Simulation summary

## Cs2SrEuSb2 (P-4m2)
r²SCAN+rVV10 shifted to the HSE06 gap results
theoretical absorption threshold measured from the band-gap energy: 0.10 eV
optical absorption edge at 10 μm⁻¹ (direct transitions only): 3.29 eV
α_direct at λ = 589 nm: 3.4 per μm
photovoltaic efficiency limit of a 0.5 μm film from direct optical transitions: 21.3 %

## SrCoPuO5 (C2/c)
r²SCAN+U shifted to the HSE06 gap results
theoretical absorption threshold measured from the band-gap energy: 0.40 eV
optical absorption edge at 10 μm⁻¹ (direct transitions only): 2.38 eV
α_direct at λ = 589 nm: 0.00 per μm
photovoltaic efficiency limit of a 0.5 μm film from direct optical transitions: 13.2 %

## FeGa2GeO6 (C2/c)
r²SCAN+U shifted to the HSE06 gap results
theoretical absorption threshold measured from the band-gap energy: 2.10 eV
optical absorption edge at 10 μm⁻¹ (direct transitions only): 4.62 eV
α_direct at λ = 589 nm: 0.037 per μm
photovoltaic efficiency limit of a 0.5 μm film from direct optical transitions: 1.9 %

## Ba2CeMoO6 (I4/m)
r²SCAN+U shifted to the HSE06 gap results
theoretical absorption threshold measured from the band-gap energy: 0.18 eV
optical absorption edge at 10 μm⁻¹ (direct transitions only): 1.57 eV
α_direct at λ = 589 nm: 5.6 per μm
photovoltaic efficiency limit of a 0.5 μm film from direct optical transitions: 20.9 %